DFT results

Crystal  Space group  System  Theory  Remark  ⁴⁷Ti Fermi contact term a_iso [MHz]  ⁴⁷Ti anisotropic hyperfine coupling b (A∥ = a + 2b) [MHz]  Quadrupole coupling constant eQV_zz/h for titanium-47 [MHz]  Electric field gradient asymmetry parameter  Voronoi spin population of the atom [electrons]  Atomic p spin population ρp (PAW sphere) [electrons]
anatase titanium dioxide  I4_1/amd  Ti vacancy defect (VTi), charge 0, spin 1, about C1 symmetry, nucleus: Ti with 6 O at 1.77 to 2.47 Å, 3.36 Å from the atom with the most spin  DFT-HSE06  the state is in doubt  0.02  -0.44  53.1  0.28  0.004  0.002